First-principles data

Formula  Case  Method  Remark  Result
(21-30)-plane 180° domain wall of wz-AlN  IDB* with kinks 2.5 u.c. apart, migration step = shift of the existing kinks, +1% biaxial strain ⊥ c  DFT (r2SCAN)  not checked against measurements  domain-wall energy 265 mJ/m²; domain-wall migration barrier per unit area 181.5 mJ/m²; polarization change across the domain wall 260.1 μC/cm²
(31-40)-plane 180° domain wall of wz-BeO  IDB* with kinks 3.5 u.c. apart, migration step = shift of the existing kinks, +4% biaxial strain ⊥ c  DFT (PBEsol)  not checked against measurements  domain-wall energy 203.3 mJ/m²; domain-wall migration barrier per unit area 109.3 mJ/m²; polarization change across the domain wall 225.5 μC/cm²
(21-30)-plane 180° domain wall of wz-ZnS  IDB*-type boundary kinked every 2½ cells, advancing by displacement of its kinks  DFT (r2SCAN)  not checked against measurements  domain-wall energy 177.5 mJ/m²; domain-wall migration barrier per unit area 86.7 mJ/m²; polarization change across the domain wall 127.2 μC/cm²
(10-10)-plane 180° domain wall of wz-Zn$_{0.583}$Mg$_{0.417}$O  IDB* zigzag wall, one random alloy configuration, 216-site supercell  r2SCAN on r2SCAN+rVV10 geometries  not checked against measurements  domain-wall energy 149 mJ/m²; mean areal energy barrier for flat-wall motion over one step 207 mJ/m²
the 180° domain wall on (010) in polar orthorhombic (Pca21) Hf0.5Zr0.5O2  with the tetragonal pattern reversed and the polar layers in register, which is locally Pbca, cations ordered in planes that alternate along c, at +1% biaxial strain across the polar axis  HSE06 on r2SCAN+rVV10 geometries  not checked against measurements  domain-wall energy 14.9 mJ/m²; energy barrier for collective wall migration by one step (O remains in its cation tetrahedron) 546.8 mJ/m²
180° domain wall on (010) in polar orthorhombic (Pca21) HfO$_2$  ε$_{biax}$ = -3% in the plane ⊥ polar axis, tetragonal pattern kept, polar layers shifted by ½ cell  HSE06 on r2SCAN+rVV10 geometries  not checked against measurements  domain-wall energy 418.9 mJ/m²; energy barrier for collective wall migration by one step (O remains in its cation tetrahedron) 102.4 mJ/m²
(11-20)-plane 180° domain wall of wz-ZnO  (11-20) armchair IDB, ε$_{xx}$ = ε$_{yy}$ = +1% with z ∥ c  HSE06 on r2SCAN+rVV10 geometries  not checked against measurements  domain-wall energy 157 mJ/m²; domain-wall migration barrier per unit area 115.8 mJ/m²
(21-30)-plane 180° domain wall of wz-CdSe  IDB* with kinks 2.5 u.c. apart, migration step = shift of the existing kinks, -3% biaxial strain ⊥ c  r2SCAN+rVV10  not checked against measurements  domain-wall energy 154.5 mJ/m²; domain-wall migration barrier per unit area 78.0 mJ/m²; zero-barrier field for rigid domain-wall motion at 0 K 22 MV/cm; polarization change across the domain wall 108.8 μC/cm²
180° domain wall on (010) in polar orthorhombic (Pca21) ZrO$_2$  with the tetragonal pattern reversed and the polar layers in register, which is locally Pbca, strained across the polar axis by +1.5% along a and 0% along b  DFT (r2SCAN)  not checked against measurements  domain-wall energy 9.7 mJ/m²; energy barrier for collective wall migration by one step (O remains in its cation tetrahedron) 552.0 mJ/m²; ΔP across the wall (O staying in its cation tetrahedron) 95.9 μC/cm²
t-BaTiO$_3$, 180° domain wall, (110) wall plane  under -1% biaxial strain in the plane normal to the polar axis  r2SCAN+rVV10  not checked against measurements  domain-wall energy 17.1 mJ/m²; domain-wall migration barrier per unit area 39.9 mJ/m²; zero-barrier field for rigid domain-wall motion at 0 K 4.0 MV/cm; polarization change across the domain wall 80.4 μC/cm²; domain-wall expansion (wall-normal) 0 pm; largest Bloch-like polar displacement in the wall 0.000 Å
(11-20)-plane 180° domain wall of wz-GaN  (11-20) armchair IDB, ε$_{xx}$ = ε$_{yy}$ = -4% with z ∥ c  DFT (r2SCAN)  not checked against measurements  domain-wall energy 472 mJ/m²; domain-wall migration barrier per unit area 439.3 mJ/m²; polarization change across the domain wall 302.3 μC/cm²
(10-10)-plane 180° domain wall of wz-Al$_{0.500}$Mg$_{0.250}$Zr$_{0.250}$N  IDB* zigzag wall, one random alloy configuration, 216-site supercell  LDA on r2SCAN+rVV10 geometries  not checked against measurements  domain-wall energy 141 mJ/m²; mean areal energy barrier for flat-wall motion over one step 213 mJ/m²